r2SCAN gives an O vacancy holding one H (charge -1; with two electrons trapped on metals) in amorphous In-Ga oxide (In:Ga = 1:1) (remark: not checked against measurements; a learned potential made the glass; with the core hole its sign may differ; some sites may ionize in a larger cell; some sites aren't minima in HSE06; some sites include a lasting rearrangement of the glass; most sites are probably less stable than at charge +1) a scatter (1σ) of the initial-state O 1s binding-energy shift (among 33 sites, each averaged over the O within 4 Å of the defect, relative to the same atoms without it) of 0.09 eV.